DFT results

rhombohedral TaWMo4Al2(11-20) (space group R-3m, rhombohedral), film thickness 8.9 Å by DFT (PBEsol) => work function 4.71 eV
tetragonal SrSnS2F(100) (space group P4/nmm, tetragonal), film thickness 3.9 Å by SCAN+rVV10 => work function 5.10 eV
trigonal Hf2Ni3CuAl2(11-20) (space group P3m1, trigonal), film thickness 10.2 Å by r2SCAN+rVV10 => work function 4.56 eV
Co2PtTe6 (space group P-31m), (11-20) surface, 10.0 Å film by HSE06 hybrid DFT => work function 5.15 eV
hexagonal CeNiZn(10-10) (space group P-62m, hexagonal), film thickness 11.9 Å by DFT (PBEsol) => work function 2.87 eV
Sb2SeTe2, Te(Sb)^0 defect (next to 2 Se and 4 Te) in a sheet, supercell of 20 atoms by LAK (remark: doubtful) => work function 4.53 eV
HfRhAs (space group Pnma), (010) surface, 7.8 Å film by DFT (PBEsol) => work function 4.38 eV
tetragonal AgCu5Zn4(101) (space group P4/mmm, tetragonal), film thickness 5.7 Å by DFT-LDA => work function 4.55 eV
Sr2AuAl (space group R3m), (11-20) surface, 6.7 Å film by DFT (PBEsol) => work function 3.08 eV
hexagonal Zr2Se(11-20) (space group P63/mmc, hexagonal), film thickness 3.5 Å by r2SCAN+SOC => work function 4.16 eV
tetragonal TiPd4(001) (space group I4/m, tetragonal), film thickness 3.8 Å by r2SCAN meta-GGA => work function 4.58 eV
monoclinic Au2CuSn3(100) (space group C2/m, monoclinic), film thickness 6.5 Å by HSE06 hybrid DFT (remark: doubtful) => work function 4.44 eV
YScIrZn, (110) surface slab, thickness ≈ 10 Å, Zr substituted for the outermost Sc by HSE06 hybrid DFT => work function 3.47 eV
tetragonal Fe2CoPd3(110) (space group P4/mmm, tetragonal), film thickness 7.5 Å by HSE06 hybrid DFT (remark: doubtful: the cells may be in different spin or electronic states, so their differences needn't come from the stated change) => work function 4.38 eV
tetragonal Ti4Fe(100) (space group I4/m, tetragonal), film thickness 10.6 Å by OFR2 => work function 3.73 eV
tetragonal LaTa2Ru3(110) (space group P4/mmm, tetragonal), film thickness 8.9 Å by r2SCAN+SOC => work function 3.69 eV
Y2PdGa (space group P4/mmm), (110) surface, 7.4 Å film by r2SCAN+SOC => work function 3.42 eV
hexagonal Sc2TiZn6(10-10) (space group P6/mmm, hexagonal), film thickness 19.2 Å by optB88-vdW (remark: doubtful) => work function 3.52 eV
tetragonal ordered Hf0.5Ti1.5Pd(110) (space group P4mm, tetragonal), film thickness 4.4 Å by DFT (PBEsol) => work function 4.18 eV
tetragonal ordered In0.5Al0.5Se(100) (space group I4/mcm, tetragonal), film thickness 12.2 Å by DFT (PBEsol) => work function 5.04 eV
tetragonal MgGa2SiAs4(100) (space group I-42m, tetragonal), film thickness 11.5 Å by DFT (PBEsol) => work function 4.25 eV
trigonal LiYCu2P2(10-10) (space group P-3m1, trigonal), film thickness 13.6 Å by BEEF-vdW => work function 4.73 eV
Ca3Ga4Si2, (110) surface slab, film thickness ~8 Å, plane indexed on the ordered lattice by MS0 => work function 4.04 eV
CaLaPd4Ga2, (11-20) surface slab, thickness ≈ 9 Å, Ba substituted for the outermost Ca by DFT (PBEsol) => work function 3.17 eV
tetragonal Nb5IrRh4(110) (space group P4/mmm, tetragonal), film thickness 8.0 Å by DFT (PBEsol) => work function 4.47 eV
Ta6Ru5Rh, (100) surface slab, ~12 Å thick ({110} of the parent tetragonal lattice) by HSE06 hybrid DFT => work function 4.55 eV
Pt4NiCu5, (100) surface slab, about 13 Å thick, orientation given in the ordered crystal's axes, with ruthenium in place of the outermost copper by HSE06 hybrid DFT (remark: doubtful) => work function 4.48 eV
tetragonal Ir8Co(100) (space group I4/mmm, tetragonal), film thickness 4.0 Å by LDA+SOC => work function 5.29 eV
trigonal Pt2Ag(10-11) (space group P-3m1, trigonal), film thickness 13.6 Å by HSE06 hybrid DFT => work function 5.15 eV
trigonal ordered Zr0.5Ti0.5N(10-10) (space group P-3m1, trigonal), film thickness 9.0 Å by DFT (PBEsol) => work function 3.80 eV
tetragonal Nb2Ru3In(110) (space group P4/mmm, tetragonal), film thickness 4.5 Å by BEEF-vdW => work function 4.66 eV
tetragonal HfNiSi2(100) (space group P4/nmm, tetragonal), film thickness 7.3 Å by DFT (PBEsol) => work function 4.33 eV